DFT results

O vacancy near the amorphous Al2O3/amorphous In3GaZn2O8 interface, at a depth of 2.6 Å in amorphous In3GaZn2O8 from interface 1 | HISS (remark: one site in one model; a metastable level in HSE06; the glass itself may hold the carrier; the defect moves or rebonds away from this site; a lower structure may be missing; the same calculation in HSE06 missed its lab check) | thermodynamic charge-state transition energy (+2/+1) measured from the valence band top of amorphous In3GaZn2O8: 2.74 eV
oxygen interstitial near the heterointerface of an amorphous HfO2 film on amorphous In3GaZn2O8, 1.0 Å into the amorphous HfO2 from interface 1, bonded to 1 In + 2 O at charge +2, bonded to 1 Hf + 1 In + 1 Zn at charge -2 | HSE (remark: one site in one model; a metastable level; the glass itself may hold the carrier; this method missed its lab check) | thermodynamic charge-state transition energy (0/-1) measured from the valence band top of amorphous In3GaZn2O8: 1.98 eV | EC − Et (0/-1, a-In3GaZn2O8): 0.28 eV | thermodynamic charge-state transition energy (0/-1) measured from the valence band top of amorphous HfO2: 2.41 eV | EC − Et (0/-1, a-HfO2): 3.15 eV